DFT results

We ran r2SCAN+rVV10 on a shorted thin-film capacitor of wurtzite-structured Zn0.67Mg0.33O(0001) with Al-terminated CoAl(001) as top and bottom electrodes (8 cation planes thick, ordered alloy with zigzag chains of the rarer cation, CsCl-type CoAl strained to fit the film, single domain, at the interface that the polarization points toward) (remark: not checked against measurements; an interface reacted; the film reconstructed here) and found that its areal density of contacts from the film's O to the electrode's Al is 7.3 per nm², its shortest length of contacts from the film's O to the electrode's Al is 1.78 Å, its mean length of contacts from the film's O to the electrode's Al is 1.82 Å, its areal density of contacts from the film's Zn to the electrode's Al is 8.6 per nm², its shortest length of contacts from the film's Zn to the electrode's Al is 2.62 Å and its mean length of contacts from the film's Zn to the electrode's Al is 2.72 Å.
We ran r2SCAN+rVV10 on a shorted capacitor of monoclinic (P21/c) Hf0.5Zr0.5O2 (001) between RuAl(110) electrodes (8 cation planes thick, ordered alloy, clamped to the polar phase's lattice, twofold axis a along the polar phase's long axis, CsCl-type RuAl strained to fit the film, abrupt single-domain model, at the wider of its two interfaces) (remark: not checked against measurements) and found that its areal density of contacts from the film's O to the electrode's Al is 5.0 per nm², its shortest length of contacts from the film's O to the electrode's Al is 1.81 Å, its mean length of contacts from the film's O to the electrode's Al is 1.87 Å, its areal density of contacts from the film's O to the electrode's Ru is 7.6 per nm², its shortest length of contacts from the film's O to the electrode's Ru is 2.17 Å and its mean length of contacts from the film's O to the electrode's Ru is 2.25 Å.